## KFe(CN)₃ (R3̄m, No. 166), element: Fe
r2SCAN, calibrated results
isomer shift of ⁵⁷Fe: 0.10 mm/s

## CuFeCl6 (P2/m), element: Fe
r2SCAN, calibrated results
isomer shift of ⁵⁷Fe: 0.52 mm/s

## BaFe₂O₄ (Ama2, No. 40), element: Fe
r2SCAN, calibrated results
isomer shift of ⁵⁷Fe: 0.27 mm/s

## Fe₃V₂O₁₀ (P1̄, No. 2), element: Fe
r2SCAN, calibrated results
isomer shift of ⁵⁷Fe: 0.36 mm/s